compound & space group & case & method & remark & result \\
\hline
Fe2Pt & P-3m1 & under an applied pressure of 5 GPa & HSE06 hybrid DFT & - & calculated energy gap 0.00 eV \\
CH4N2Te & P2_12_12 & under an applied pressure of 0.5 GPa & r²SCAN+D3(BJ) & - & lattice parameter b 8.003 Å; unit-cell parameter c 6.072 Å; calculated density 2.694 g cm⁻³; mean distance to the closest neighbouring atom 1.188 Å; avg. 1NN shell distance (Te site) 2.077 Å \\
VNi & P4/mmm & - & GGA-PBEsol & - & formation enthalpy -0.21 eV atom⁻¹ \\
Ta4VB6 & Cmmm & - & PET-MAD-S 1.6 (machine-learned potential) & - & compression modulus 247 GPa \\
Pb2CdBr6 & P-31m & -1.5% [11-20] uniaxial strain, lateral dimensions fixed & r²SCAN+rVV10 & - & calculated min. direct gap 3.181 eV \\
O & C2/m & under an applied pressure of 6 GPa & PBEsol+D3(BJ) & doubtful & hole conductivity effective mass (directional harmonic mean) 1.988 m_0 \\
tetragonal CsO2 & - & +2.4% biaxial strain parallel to (001) & optB88-vdW & - & calculated energy gap 0.00 eV \\
CdI2-type NiO2 & - & +1.6% [1-100] uniaxial strain, lateral dimensions fixed & r²SCAN+D3(BJ) & doubtful & hole conductivity effective mass (directional harmonic mean) 3.249 m_0 \\
TaNbSn4 & I422 & - & TM & - & calculated energy gap 0.00 eV \\
GaBN2 & P-6m2 & under an applied pressure of 4 GPa & QSGW & - & calculated min. direct gap 4.018 eV \\
cubic Mg2Ge & - & - & r2SCAN meta-GGA & - & volume per atom 21.4 A^3/atom \\
TiAg & Pm-3m & - & rev-vdW-DF2 & - & DOS within ~0.2 eV of EF 1.009 states/eV per atom; average electron speed at the Fermi level 2.828 10⁵ m/s; spin polarization near the Fermi level -0.58 %; largest local magnetic moment (spin contribution) 0.719 Bohr magnetons; energy difference ΔE with respect to the P4/mmm phase 67.53 meV per atom \\